Simulation summary

With PBEsol, we obtain for BaSrSn2F12 (R-3m, rhombohedral) a computed bandgap energy of 4.94 eV.

With PBEsol+DMFT, we obtain for TiReFe4 (F-43m) (on the lattice of TiMnFe4) a computed bandgap energy of 0.00 eV.

With B1WC, we obtain for PbZrO3 (P21/m) a computed bandgap energy of 3.88 eV.

Calculations on C10H24Cu2N4O8 (P-1, triclinic) (external pressure of 8 GPa) with HSE12s (remark: not the ground state) yield a computed bandgap energy of 4.13 eV.

Calculations on Ta2Mo2S7Te (P3m1) (+1% uniaxial strain along [1-100], other dimensions held) with HSE06+D3(BJ) yield a computed bandgap energy of 0.00 eV.

With PBEsol, we obtain for Ti2InN (R3m, rhombohedral) (-4.5% equibiaxial strain in (11-20), other strain components zero) a computed bandgap energy of 0.00 eV. Measurements on unstrained Ti2InN (Cr2AlC type, P63/mmc) find a band gap of 0 eV (a metal, no gap).

Calculations on C18H10Cl2O2Se2 (P-1, triclinic) (external pressure of 4 GPa) with DD-RSH-CAM yield a computed bandgap energy of 2.20 eV.

Calculations on FeBi2PbO6 (R3, rhombohedral) (ordering with R3 symmetry, 29% of pairs unlike) with PBEsol+DMFT yield a computed bandgap energy of 0.00 eV.